Simulation summary

formula, symmetry, functional, remark, energy of mixing from CsTe and RbTe in the Pbam structure [meV/atom]
ordered Cs0.25Rb0.75Te, #6, HSE, doubtful: it includes the strain energy of another functional's geometry, 3.592